Computed values

formula, symmetry, system, functional, "shortest Sn–O separation, defect charge +2 [Å]", "Sn off-site displacement, q = +2 [Å]", "shortest Sn–O separation, defect charge +1 [Å]", "Sn off-site displacement, q = +1 [Å]"
ferroelectric LiNbO3, R3c, Sn incorporated on the Nb sublattice, r2SCAN meta-GGA, 1.99, 0.24, 1.99, 0.15